First-principles data

r²SCAN gives SrAg2SnS4 [I222] an electron effective mass along a of 0.22 m₀, a b-axis electron effective mass of 0.35 m₀ and an electron effective mass along c of 0.48 m₀.

r²SCAN+rVV10 predicts that Tl3VSe2S2 [Fmm2] has a b-axis electron effective mass of 1.6 m₀, an electron effective mass along c of 1.9 m₀ and an electron effective mass along a of 2.3 m₀.

r²SCAN+rVV10 gives Ba3TeSe2 [Immm] a b-axis electron effective mass of 0.36 m₀, an electron effective mass along a of 0.44 m₀ and an electron effective mass along c of 0.46 m₀.

r²SCAN+U predicts that ZnCoF4 [P21/c] has an electron effective mass m_e* at 2° to [101] of 0.47 m₀ and a conduction-band effective mass normal to that direction of 0.50 m₀.